Compound  Symmetry  Functional  ε(0)
V3IrO9  C2/c  r²SCAN+U  11.6
weberite-type InNiNa2F7  Pnma  r²SCAN+U and HSE06  6.8